PtRu3GeSi3 in Pm by DFT-PBEsol → ΔH<sub>f</sub> -0.59 eV per atom
rock-salt GeS in Fm-3m by DFT-PBE → ΔH<sub>f</sub> -0.22 eV per atom [experiment: GeS (orthorhombic, Pnma): formation enthalpy = -69 kJ/mol]
In<sub>3</sub>YAl<sub>2</sub>N<sub>6</sub> in Cm by PET-OMAD-S (machine-learned potential) → ΔH<sub>f</sub> -0.67 eV per atom
ordered AuCl<sub>0.5</sub>I<sub>0.5</sub> in Amm2 by PBE+D3(BJ) → ΔH<sub>f</sub> -0.14 eV per atom
Hg<sub>3</sub>SeTe<sub>2</sub> in P3m1 by PET-OMat-S (machine-learned potential) → ΔH<sub>f</sub> -0.16 eV per atom
GeSiO4 in P63mc by SevenNet-l3i5 (machine-learned potential) → ΔH<sub>f</sub> -2.14 eV per atom
MgZnAl<sub>4</sub>O<sub>8</sub> in F-43m by DFT-PBEsol → ΔH<sub>f</sub> -2.92 eV per atom
zinc silicon nitride (ZnSiN<sub>2</sub>) in R3m by DFT (LDA) → ΔH<sub>f</sub> -0.85 eV per atom
MoZr<sub>2</sub>C<sub>2</sub>N in P3m1 by DFT-PBE (remark: doubtful: it includes the strain energy of another functional's geometry) → ΔH<sub>f</sub> -0.87 eV per atom
tetragonal barium tin ruthenium oxide Ba2SnRuO6 in P4/mmm, #123 by DFT-PBE → ΔH<sub>f</sub> -1.92 eV per atom
ZnCuIn4O8 in F-43m by DFT-PBE → ΔH<sub>f</sub> -1.32 eV per atom
Sr<sub>2</sub>HfTiO<sub>6</sub> in C2/m by vdW-DF-C09 → ΔH<sub>f</sub> -3.65 eV per atom
Ni6BSi2 in P-62m by PET-OMat-S (machine-learned potential) → ΔH<sub>f</sub> -0.48 eV per atom
GaScAl2O6 in Pmma, Pmma order with 67% unlike pairs by MACE-MPA-0 (machine-learned potential) → ΔH<sub>f</sub> -2.88 eV per atom
Na5LiS6 in Amm2 by DFT-r2SCAN (remark: doubtful: it includes the strain energy of another functional's geometry) → ΔH<sub>f</sub> -1.01 eV per atom
GeHf<sub>2</sub>O<sub>6</sub> in C2 by AM05 (remark: doubtful: it includes the strain energy of another functional's geometry) → ΔH<sub>f</sub> -2.72 eV per atom
TaSi<sub>3</sub>C<sub>4</sub> in P3m1 by PET-MAD-S 1.6 (machine-learned potential) → ΔH<sub>f</sub> -0.17 eV per atom
ZrVN<sub>2</sub> in P-6m2 by PET-OMat-S (machine-learned potential) → ΔH<sub>f</sub> -1.28 eV per atom
CaCu<sub>3</sub>V<sub>4</sub>O<sub>12</sub> in C2/m by PBE+U → ΔH<sub>f</sub> -2.11 eV per atom
Ba2NiGe2O7 in P21212 by PBE+U → ΔH<sub>f</sub> -2.47 eV per atom
Pt<sub>2</sub>GaAl<sub>2</sub> in P3m1 by DFT-PBE → ΔH<sub>f</sub> -0.86 eV per atom
La2ScAlO6 in R-3 by DFT-PBEsol → ΔH<sub>f</sub> -3.46 eV per atom
TaWCN in Pmm2 by DFT-PBE → ΔH<sub>f</sub> -0.57 eV per atom
Sn2Pb2CGe3 in R3m by DFT-PBEsol → ΔH<sub>f</sub> 0.53 eV per atom